DFT results

We ran r²SCAN+U+rVV10 on AlCrCl₆ (space group C2, monoclinic) and found that its density ρ is 2.73 g/cm^3 and its energy relative to competing phases is -2 meV/atom.

We ran DFT (r2SCAN) on Cs2IrOCl5 (space group I4mm) and found that its density ρ is 4.02 g/cm^3, its energy relative to competing phases is 5 meV/atom and its cohesive energy per atom is 3.42 eV per atom.

When Sc₆Zr₂O (space group C2/m, monoclinic) is calculated with DFT (r2SCAN), the density ρ is 4.05 g/cm^3, the energy relative to competing phases is 59 meV/atom, the cohesive energy per atom is 4.93 eV per atom and the total DOS at the Fermi energy is 1.09 per eV per atom.

When ilmenite sodium antimonate (space group R3̄, rhombohedral) is calculated with optB86b-vdW, the density ρ is 4.84 g/cm^3 and the energy relative to competing phases is -85 meV/atom. As measured, it has a density of 4.8 g/cm³ (powder, commercial grade, about 95% pure).

When CaP₂ (space group I4₁22, tetragonal) is calculated with DFT (r2SCAN), the density ρ is 1.99 g/cm^3, the energy relative to competing phases is 263 meV/atom and the cohesive energy per atom is 3.64 eV per atom.

When Na₂SnS₂ (space group Pnma, orthorhombic) is calculated with r²SCAN+rVV10, the density ρ is 3.02 g/cm^3, the energy relative to competing phases is 52 meV/atom and the cohesive energy per atom is 3.36 eV per atom.

When ZrGe₄O₁₀ (space group P1̄, triclinic) is calculated with DFT (r2SCAN), the density ρ is 6.00 g/cm^3, the energy relative to competing phases is 83 meV/atom and the cohesive energy per atom is 5.44 eV per atom.

When vanadium monoxide (space group Pmmn, orthorhombic) is calculated with r²SCAN+U, the density ρ is 5.55 g/cm^3 and the energy relative to competing phases is -2 meV/atom. In experiments on VO (Fm-3m), the density is 5.76 g/cm³ (288 to 298 K).

We ran HSE06+D3 on CdZnPb2As4 (space group I-4) and found that its density ρ is 6.86 g/cm^3 and its energy relative to competing phases is 128 meV/atom.

We ran DFT (r2SCAN) on Ti3WMo2B4 (space group Amm2) and found that its density ρ is 8.22 g/cm^3, its energy relative to competing phases is 8 meV/atom, its cohesive energy per atom is 6.51 eV per atom and its total DOS at the Fermi energy is 0.26 per eV per atom.

We ran r²SCAN+rVV10 on Ti₂TaCo (space group Fm3̄m, cubic) and found that its density ρ is 9.24 g/cm^3, its energy relative to competing phases is 268 meV/atom, its cohesive energy per atom is 5.73 eV per atom and its total DOS at the Fermi energy is 1.09 per eV per atom.

When cubic perovskite strontium stannate is calculated with DFT (r2SCAN), the density ρ is 6.30 g/cm^3, the energy relative to competing phases is 36 meV/atom and the cohesive energy per atom is 5.13 eV per atom. As measured, SrSnO3 (orthorhombic, Pnma) has a density of 6.56 g/cm³ (powder, X-ray density).

We ran r²SCAN+U+rVV10 on Y₃VO₆ (space group Ia3̄, cubic) and found that its density ρ is 5.04 g/cm^3 and its energy relative to competing phases is 104 meV/atom.

When CaOsSi₂ (space group Cmcm, orthorhombic) is calculated with DFT (r2SCAN), the density ρ is 6.48 g/cm^3, the energy relative to competing phases is 133 meV/atom, the cohesive energy per atom is 5.34 eV per atom and the total DOS at the Fermi energy is 0.47 per eV per atom.

We ran DFT (r2SCAN) on Dy2Pd2Ga (space group C2/c) and found that its density ρ is 9.95 g/cm^3, its energy relative to competing phases is 36 meV/atom and its total DOS at the Fermi energy is 0.52 per eV per atom.

We ran DFT (r2SCAN) on NiAuF₆ (space group P1̄, triclinic) and found that its density ρ is 6.16 g/cm^3, its energy relative to competing phases is 51 meV/atom and its cohesive energy per atom is 3.17 eV per atom.

When nickel tantalate (space group P4₂/mnm, tetragonal) is calculated with r²SCAN+U, the density ρ is 8.41 g/cm^3 and the energy relative to competing phases is -35 meV/atom.

We ran r²SCAN+rVV10 on Cu₂SiSe₃ (space group Cc, monoclinic) and found that its density ρ is 5.32 g/cm^3, its energy relative to competing phases is 17 meV/atom and its cohesive energy per atom is 3.88 eV per atom. When Cu2SiSe3 (Cc) is measured, the density is 5.237 g/cm³ (β, monoclinic, X-ray density).

We ran r²SCAN+U on Li₄Co₃Ti₃Nb₂O₁₆ (space group Cm, monoclinic) and found that its density ρ is 4.42 g/cm^3 and its energy relative to competing phases is 28 meV/atom.

When langasite-type Ba₃Fe₃NbSi₂O₁₄ is calculated with r²SCAN+U, the density ρ is 4.73 g/cm^3 and the energy relative to competing phases is 3 meV/atom.

We ran r²SCAN+U on Ca₂MnSbO₆ (space group C2/m, monoclinic) and found that its density ρ is 4.94 g/cm^3 and its energy relative to competing phases is 19 meV/atom.

We ran DFT (r2SCAN) on Co2Si-type distrontium germanide and found that its density ρ is 4.07 g/cm^3, its energy relative to competing phases is -59 meV/atom and its cohesive energy per atom is 3.14 eV per atom.

We ran DFT (r2SCAN) on Zr₅Si₃ (space group I4/mcm, tetragonal) and found that its density ρ is 5.91 g/cm^3, its energy relative to competing phases is 68 meV/atom, its cohesive energy per atom is 6.13 eV per atom and its total DOS at the Fermi energy is 0.49 per eV per atom. When Zr5Si3 (P63/mcm) is measured, the density is 6.01 g/cm³ (impurity-stabilised (C, N, B or O)).

We ran DFT (r2SCAN) on La₄Ti₃O₁₂ (space group R3̄, rhombohedral) and found that its density ρ is 6.32 g/cm^3, its energy relative to competing phases is 10 meV/atom and its cohesive energy per atom is 7.00 eV per atom.